[GGA-PBEsol] Li2 Si1 Te4 Zn1 in I-42m: E_form = -0.5 eV per atom
[r2SCAN+D3(BJ)] C5H5BrClN in Pca21: maximum first-shell bond length around hydrogen = 1.083 Å
[SCAN+rVV10] face-centered cubic Ar, +1.6% equibiaxial strain in (111): E_strained − E_unstrained = -0.526 meV/atom, average of the two in-plane principal stresses (tension taken as positive) = 0.188 GPa
[HSE] SrPd2CdAl in I-4m2 (remark: without LO-TO splitting): highest Γ-point phonon frequency = 209 cm⁻¹
[r2SCAN+D3(BJ)] O2 Sn1 Zn1 in P2_1/m: E_form = -1.4 eV per atom
[r²SCAN] C4 Si3 W1 in R3m: E_form = 0.0 eV per atom
[HSE] Ba1 Cu2 Ge1 Sn1 in I4mm: DOS within ~0.2 eV of E_F = 0.325 states/eV per atom
[r²SCAN] Ga1 Gd1 Hg1 in P6_3/mmc, [1-100] axis strained uniaxially by +2%: calculated bandgap = 0.0 eV
[PET-OMAD-S+D3(BJ) (machine-learned potential)] GaAlSe2 in P-6m2: elastic tensor component C44 = 14.27 GPa, polycrystalline Poisson's ratio ν (Hill average) = 0.253
[PET-OMat-S (machine-learned potential)] Ge4 Ni4 Zr3 in Immm, under +3% shear between [100] and [010]: E_strained − E_unstrained = 4.227 meV/atom, τ = 2.959 GPa
[SevenNet-0 (machine-learned potential)] Al1 N2 Y1 in C2/m: atomic volume = 12 Å^3/atom
[GGA-PBEsol] ordered GeS0.5Se0.5Te in P2, in the Sn2SSeTe2 lattice: ⟨d_NN⟩ = 2.480 Å, average Ge-site bond length (first coordination sphere) = 2.487 Å
[GGA-PBEsol] Co1 Cr3 in Pm-3n, [001] axis strained uniaxially by +0.8%: calculated density = 8.162 g/cm^3, ⟨d_NN⟩ = 2.281 Å, shortest Co–neighbor distance in the first coordination shell = 2.474 Å, maximum first-shell bond length around cobalt = 2.492 Å, mean ε_trans = -0.187 %
[r²SCAN] CuAl2-type FeGe2, [100] axis strained uniaxially by +1%: net spin moment = 0.6 μB/atom
[SevenNet-l3i5 (machine-learned potential)] Au4 Pt1 Sr1 in P-6m2: atomic volume = 21 Å^3/atom
[r2SCAN+rVV10] Al7 Mo6 in R-3m: atomic volume = 15 Å^3/atom